[HSE06 on r2SCAN geometries] amorphous InGaZnO4 of low density (5.24 g/cm³), O atom (bonded to 2 In and 1 Ga; 3.87 Å from the defect) at an O vacancy (charge +2; the missing O was bonded to 1 In and 2 Ga; nearest metals Ga at 1.9 Å, Ga at 2.0 Å, In at 2.6 Å, In at 3.0 Å and Zn at 3.5 Å) (remark: such values missed their lab check; a learned potential made the glass): C_Q(¹⁷O) = 4.29 MHz